Calculated properties

Q: What does LDA give for β-cristobalite SiO2 (Fd-3m) (under uniaxial strain of +2.4% in the [111] direction)?
A: The lowest Γ-point phonon frequency excluding acoustic modes (imaginary reported as negative) is -83.10 1/cm.

Q: What does r2SCAN give for Ni2ZnCu (Fm-3m)?
A: The average vF is 6.453 10⁵ m/s.